Computed values

crystal	space group	system	theory	result
Hg₂CdTe₃	No. 5	-1.2% biaxial strain in the (001) plane	LDA	mean atomic volume 28.7 Å³/atom
Ni₉Al₃C	No. 123	-	PBE	density of states N(E) averaged over approximately E_F ± 0.4 eV 0.640 states/eV per atom